| Formula | Space group | System | Functional | Remark | Formation energy [eV] |
|---|---|---|---|---|---|
| ordered In₀.₁₂₅Ga₀.₂₅Al₀.₆₂₅N | Pmm2 | neutral nitrogen vacancy (VN) (site 3 of 6), pure-element reservoirs, 32-atom supercell | HSE06 hybrid DFT | doubtful: it includes the strain energy of another functional's geometry | 4.49 |
| Ca2 Ga7 Zn1 | P4̄m2 | neutral zinc-on-gallium antisite (ZnGa) (site 1 of 5), pure-element reservoirs, 30-atom supercell | DFT (PBEsol) | - | 0.05 |
| N6 Ti4 V1 Zr1 | P1 | neutral vanadium-on-titanium antisite (site 4 of 4), pure-element reservoirs, 36-atom supercell | r2SCAN meta-GGA | - | 1.41 |
| Al2 Te6 Zn3 | R3 | neutral zinc self-interstitial (Znᵢ), pure-element reservoirs, 33-atom supercell | DFT-LDA | doubtful: it includes the strain energy of another functional's geometry | 0.93 |
| ordered GeSb₂S₁.₅Te₂.₅ | Cm | neutral tellurium vacancy (VTe) (site 4 of 5), pure-element reservoirs, 42-atom supercell | r²SCAN+rVV10 | - | 1.33 |
| C5 Mo1 Ta2 Zr2 | C2/m | neutral molybdenum-on-tantalum antisite (MoTa), pure-element reservoirs, 30-atom supercell | SevenNet-0 (machine-learned potential) | - | 1.46 |
| Ni4AuIn | F-43m | neutral Ni vacancy, 24-atom cell, from the pure elements | r²SCAN+rVV10 | doubtful | 0.50 |
| Pb5SnSe6 | P-3m1 | neutral Pb vacancy (site 1 of 3), 36-atom cell, from the pure elements | PET-OMat-S (machine-learned potential) | - | 1.34 |
| Mo8 Si6 Ta1 V1 | C2 | neutral silicon vacancy (Vac(Si)) (next to 8 Mo and 2 Si), pure-element reservoirs, 32-atom supercell | r2SCAN meta-GGA | - | 2.35 |
| ordered Sn₀.₅GeSi₁.₅N₄ | Imm2 | neutral silicon vacancy (VSi) (4-fold site), pure-element reservoirs, 28-atom supercell | N12 | doubtful: it includes the strain energy of another functional's geometry | 7.23 |
| Sc3Pt2Sn3 | P31m | neutral Sc-on-Sn antisite, 24-atom cell, from the pure elements | BEEF-vdW | doubtful: it includes the strain energy of another functional's geometry | -0.17 |
| Ca2 Pd2 Sr1 | P4/mbm | neutral calcium vacancy (VCa), pure-element reservoirs, 30-atom supercell | r²SCAN+D3(BJ) | - | 2.39 |
| ordered ZnSe₀.₅Te₀.₅ | P3m1 | neutral tellurium self-interstitial (Teᵢ), pure-element reservoirs, 36-atom supercell | r2SCAN meta-GGA | - | 2.46 |
| Ga2Al3PAs4 | Imm2 | neutral Ga vacancy (next to 4 As), 30-atom cell, from the pure elements | DFT (PBEsol) | - | 3.70 |
| In1 Sc1 Zn1 | P6₃mc | neutral zinc self-interstitial (Znᵢ), pure-element reservoirs, 36-atom supercell | MACE-MPA-0 (machine-learned potential) | - | 1.13 |
| Hf5IrGa2 | Fmmm | neutral Xe interstitial, 32-atom cell, from the pure elements | HSE06 hybrid DFT | doubtful: it includes the strain energy of another functional's geometry | 7.98 |
| Zr8In2C3N3 | P-3m1 | neutral C vacancy (site 1 of 2), 48-atom cell, from the pure elements | SevenNet-l3i5 (machine-learned potential) | - | 1.16 |
| Ga3NAs2 | C2221 | neutral N vacancy, 24-atom cell, from the pure elements | r2SCAN meta-GGA | - | 2.35 |
| ordered WVS₂.₅Te₁.₅ | Pm | neutral tungsten-on-vanadium antisite (W(V)) (5-fold site), pure-element reservoirs, 24-atom supercell | r²SCAN+D3(BJ) | - | 0.39 |
| YZrP2 | R-3m | neutral Zr interstitial, 28-atom cell, from the pure elements | DFT (PBEsol) | - | 4.93 |
| Ba2 O6 Ru1 Ti1 | P4/mmm | neutral ruthenium-on-titanium antisite (RuTi), pure-element reservoirs, 40-atom supercell | SevenNet-l3i5 (machine-learned potential) | - | 6.78 |
| Au1 Bi1 Pd14 | P4/mmm | neutral interstitial hydrogen atom (Hᵢ), pure-element reservoirs, 32-atom supercell | AM05 | doubtful: it includes the strain energy of another functional's geometry | -0.38 |
| C1 Ge2 La2 Mn2 | C2/m | neutral germanium vacancy (VGe), pure-element reservoirs, 28-atom supercell | r²SCAN-L | doubtful: it includes the strain energy of another functional's geometry | 1.22 |
| Mn1 Pd3 | P6₃/mmc | neutral interstitial helium atom (Heᵢ), in the palladium-rich limit, using a cell of 24 atoms | DFT (PBEsol) | - | 3.64 |
| ordered GaP₀.₇₅As₀.₁₂₅Sb₀.₁₂₅ | Amm2 | neutral gallium vacancy (VGa) (next to 1 As, 2 P and 1 Sb), pure-element reservoirs, 32-atom supercell | HSE06 hybrid DFT | doubtful: it includes the strain energy of another functional's geometry | 3.38 |
| Al6 Cu1 Ru1 | P2/m | neutral copper vacancy (VCu), pure-element reservoirs, 32-atom supercell | N12 | - | 0.82 |
| PdF5 | C2/c | neutral F vacancy (site 3 of 3), 36-atom cell, Pd-rich | MACE-MPA-0 (machine-learned potential) | doubtful: it includes the strain energy of another functional's geometry | -0.07 |
| Mg2 N4 Si1 Ti1 | Pmn2₁ | neutral interstitial helium atom (Heᵢ), pure-element reservoirs, 32-atom supercell | DFT (PBEsol) | - | 1.31 |
| La1 Ni2 Sc1 Sn2 | C2/m | neutral interstitial carbon atom (Cᵢ), pure-element reservoirs, 24-atom supercell | r²SCAN+rVV10 | - | 1.63 |
| ordered La₃AsSe₀.₅S₁.₅ | C2/m | neutral sulfur-on-arsenic antisite (SAs), pure-element reservoirs, 36-atom supercell | MS-PBEl | doubtful: it includes the strain energy of another functional's geometry | -0.88 |
| Al1 N6 Sc4 Y1 | Cm | neutral yttrium-on-scandium antisite (YSc) (site 2 of 4), pure-element reservoirs, 24-atom supercell | DFT-LDA | doubtful: it includes the strain energy of another functional's geometry | 0.76 |
| Al4 Cu1 In1 O8 | F4̄3m | neutral indium-on-aluminum antisite (InAl), pure-element reservoirs, 56-atom supercell | r²SCAN+D3(BJ) | - | 4.25 |